Simulation summary

According to DFT (r2SCAN), Gd2BeSi3 [Fmmm] has a shear modulus of 79 GPa and a Young's modulus of 186 GPa. According to DFT (r2SCAN), Zr4VNi4P4 [I4/m] has a shear modulus of 101 GPa and a Young's modulus of 258 GPa. According to DFT (r2SCAN), YTaC2 [R-3m] has a shear modulus of 165 GPa and a Young's modulus of 397 GPa. When LiNbO3 (R3c) is measured, the shear modulus is 68 GPa and the Young's modulus is 170 GPa. At the DFT (r2SCAN) level, ferroelectric lithium niobate [R3c] shows a shear modulus of 67 GPa and a Young's modulus of 168 GPa. At the DFT (r2SCAN) level, Sr2NbN3 [C2/c] shows a shear modulus of 41 GPa and a Young's modulus of 104 GPa. According to DFT (r2SCAN), Ta6C5 [C2/m] has a shear modulus of 183 GPa and a Young's modulus of 452 GPa. At the r²SCAN+rVV10 level, AgGaTeSe [Cc] shows a shear modulus of 17 GPa and a Young's modulus of 46 GPa. According to DFT (r2SCAN), V3AlC2 [P6_3/mmc] has a shear modulus of 163 GPa and a Young's modulus of 389 GPa. According to DFT (r2SCAN), Sc3Ga2Ge3 [Cmcm] has a shear modulus of 50 GPa and a Young's modulus of 127 GPa. According to DFT (r2SCAN), TiCu3Zn [Pnma] has a shear modulus of 58 GPa and a Young's modulus of 154 GPa. According to r²SCAN+rVV10, BiCoC3O3 [I4_1/amd] has a shear modulus of 4 GPa and a Young's modulus of 12 GPa. At the DFT (r2SCAN) level, Dy2Ir2Be [C2/c] shows a shear modulus of 39 GPa and a Young's modulus of 107 GPa. According to DFT (r2SCAN), Pb7CuTi8O24 [P4mm] has a shear modulus of 43 GPa and a Young's modulus of 107 GPa. At the r²SCAN+rVV10 level, Li2ZnGe [F-43m] shows a shear modulus of 51 GPa and a Young's modulus of 118 GPa. At the DFT (r2SCAN) level, Ba2Ta15O32 [R-3] shows a shear modulus of 79 GPa and a Young's modulus of 201 GPa. According to DFT (r2SCAN), ScZrMnCo3 [R3m] has a shear modulus of 53 GPa and a Young's modulus of 140 GPa.